When orthorhombic SrGeOS (Pbcm) (300 K) is calculated with r²SCAN, the frequency at which the normalised accumulated lattice thermal conductivity reaches 50% is 49 1/cm and the frequency at which the normalised accumulated lattice thermal conductivity reaches 90% is 119 1/cm.
When TiNb3O6 (R-3) (at 300 K) is calculated with r2SCAN+U, the frequency at which the normalised accumulated lattice thermal conductivity reaches 50% is 64 1/cm and the frequency at which the normalised accumulated lattice thermal conductivity reaches 90% is 125 1/cm.
We ran r²SCAN on monoclinic CuAlTeSe (Cc) (600 K) and found that its frequency at which the normalised accumulated lattice thermal conductivity reaches 50% is 32 1/cm and its frequency at which the normalised accumulated lattice thermal conductivity reaches 90% is 72 1/cm.
When monoclinic Ca₂BiCrO₆ (P2₁/m) (300 K) is calculated with r2SCAN+U, the frequency at which the normalised accumulated lattice thermal conductivity reaches 50% is 61 1/cm and the frequency at which the normalised accumulated lattice thermal conductivity reaches 90% is 224 1/cm.
When plattnerite (PbO₂) (600 K) is calculated with r²SCAN, the frequency at which the normalised accumulated lattice thermal conductivity reaches 50% is 67 1/cm and the frequency at which the normalised accumulated lattice thermal conductivity reaches 90% is 195 1/cm.
We ran r2SCAN+U on monoclinic MnGa₂MoO₆ (C2/c) (300 K) and found that its frequency at which the normalised accumulated lattice thermal conductivity reaches 50% is 64 1/cm and its frequency at which the normalised accumulated lattice thermal conductivity reaches 90% is 159 1/cm.
We ran r2SCAN+U on Ni2ZrSnO6 (R3) (at 300 K) and found that its frequency at which the normalised accumulated lattice thermal conductivity reaches 50% is 69 1/cm and its frequency at which the normalised accumulated lattice thermal conductivity reaches 90% is 170 1/cm.
When orthorhombic La₃InS₆ (P2₁2₁2) (600 K) is calculated with r²SCAN, the frequency at which the normalised accumulated lattice thermal conductivity reaches 50% is 43 1/cm and the frequency at which the normalised accumulated lattice thermal conductivity reaches 90% is 112 1/cm.
We ran r2SCAN+rVV10 on trigonal Sr₂CaSe₃ (P-3m1) (600 K) and found that its frequency at which the normalised accumulated lattice thermal conductivity reaches 50% is 72 1/cm and its frequency at which the normalised accumulated lattice thermal conductivity reaches 90% is 124 1/cm.
We ran r²SCAN on monoclinic FeCr₂SeS₃ (Cm) (300 K) and found that its frequency at which the normalised accumulated lattice thermal conductivity reaches 50% is 62 1/cm and its frequency at which the normalised accumulated lattice thermal conductivity reaches 90% is 153 1/cm.
We ran r²SCAN on full-Heusler Co₂FeAl (300 K) and found that its frequency at which the normalised accumulated lattice thermal conductivity reaches 50% is 160 1/cm and its frequency at which the normalised accumulated lattice thermal conductivity reaches 90% is 232 1/cm.
We ran r²SCAN on monoclinic Sc₂O₂(SeO₃) (P2₁/c) (600 K) and found that its frequency at which the normalised accumulated lattice thermal conductivity reaches 50% is 58 1/cm and its frequency at which the normalised accumulated lattice thermal conductivity reaches 90% is 298 1/cm.